DFT results

With r2SCAN, we obtain for an O atom (bonded to 1 In, 1 Ga and 1 Zn; 3.60 Å from the defect) at an O vacancy holding one H (charge +1; as H on metal; the missing O was bonded to 1 In, 1 Ga and 1 Zn; nearest metals Zn at 1.9 Å, Ga at 2.0 Å, In at 2.2 Å, Ga at 2.6 Å and Ga at 2.9 Å) in amorphous form of InGaZnO4 (remark: not checked against measurements; a learned potential made the glass; without the cell's charged background, about 0.2 eV higher per unit of positive charge; with the core hole its sign may differ) an initial-state O 1s binding-energy shift (relative to its element's mean in the defect-free film) of -0.40 eV and an initial-state O 1s binding-energy shift (relative to the same atom without the defect) of 0.11 eV.